crystal & system & theory & remark & E$_{seg}$ (best site, relative to the matching site in bulk NiAl, negative if bound) [eV] \\
\hline
Sn occupying Al sites at a symmetric tilt boundary in CsCl-type NiAl (Σ = 5, boundary plane (310), tilt axis [001]) & segregant areal density 1.29 nm^-2 & RPBE & not checked against measurements & -0.80 \\